DFT results

- cubic UPa3Rb4S12 in Im-3m, no. 229: r2SCAN+rVV10 U-site μ_spin magnitude (incl. SOC) 1.07 μB